DFT results

GGA-PBE predicts that Ru3PtRh2 in P3m1, no. 156 (biaxially strained by -3% in the (0001) plane) has a total density of states (TDOS) at EF of 1.136 states/eV per atom.
GGA-PBE gives Cs2ZrF4Br2 in P4/mmm, no. 123 (+1% [001] uniaxial strain) (remark: doubtful) a total density of states (TDOS) at EF of 0.428 states/eV per atom.
GGA-PBEsol predicts that CaCdO2 in P4/mmm, no. 123 has a total density of states (TDOS) at EF of 0.102 states/eV per atom.
GGA-PBE gives CaHoPd2 in Fm-3m, no. 225 (remark: not the ground state; doubtful) a total density of states (TDOS) at EF of 7.737 states/eV per atom.
LDA gives NbMoS4 in P-6m2 (+1% biaxial strain in the (0001) plane) a total density of states (TDOS) at EF of 0.435 states/eV per atom, a strain energy per atom of 2.838 meV atom⁻¹ and a direction-averaged in-plane stress σip (positive for tension) of 2.648 GPa.
LAK gives BaSrTa2O6 in Amm2, no. 38 (remark: doubtful) a total density of states (TDOS) at EF of 0.254 states/eV per atom.
PBEsol+U predicts that Pr2NiTiO6 in Fm-3m, no. 225 has a total density of states (TDOS) at EF of 2.015 states/eV per atom, a spin polarisation near the Fermi level of 100 % and a largest local spin magnetic moment μ_spin of 2.016 μB.
GGA-PBEsol gives strontium digallide (SrGa2) in P6/mmm, no. 191 (remark: doubtful) a total density of states (TDOS) at EF of 0.451 states/eV per atom and an average electron speed at the Fermi level of 5.411 10⁵ m/s.